Simulation summary

Calculations on In on Ga's site in GaAlSb2 [P-4m2] (an ordered alloy) with r2SCAN+rVV10 yield a Bader charge of the In atom in charge state 0 of 0.52 e.
Calculations on In on Mg's site in MgZnSe2 [P-4m2] (an ordered alloy) with r2SCAN+rVV10 yield a Bader charge of the In atom in charge state +1 of 1.17 e.
With r2SCAN+rVV10, we obtain for a top In atom (originally bonded to 3 O and 3 F) carrying 1 OiPr (the surface has 1 F fewer) on fluorinated (111) surface of cubic bixbyite In₂O₃, 3.4 F atoms/nm² (1.78 nm² cell) a Bader charge of the In atom of 2.00 e, a total ligand charge by Bader partitioning of -0.61 e, an outward displacement of the In atom of 0.02 Å, a shortest In–surface bond length of 2.11 Å and a number of surface atoms still bonded to the In atom of 5.